Computed values

amorphous SiO2 with 4.1 OH per 100 Å² of surface, W(CO)6 adsorbed, A = 1.45 nm² per cell / r2SCAN+rVV10 (remark: not checked against measurements; one patch of a glass that a learned potential made; the slab has a lower form) / molecular adsorption energy (negative if bound) -0.77 eV